r²SCAN+rVV10 with its own Born charges and ε∞ predicts that a (001) superlattice of rock-salt MgO and ZnO (3 and 1 cation planes in turn, stress-free, space group P4/mmm, pseudocubic axes a ≤ b, single domain at 0 K and fixed strain) (remark: not checked against measurements; r2SCAN+rVV10 misses the rise in permittivity seen in real (Be,Mg)O films) has an εa(0) of 11.7, a zero-frequency dielectric constant for E ∥ b of 11.7 and a static permittivity εc of 11.4.